Task: estimate the r2SCAN+rVV10 result for monoclinic CsRb2GaO3 in C2/m.
Answer: magnetization M 0.0 Bohr magnetons per atom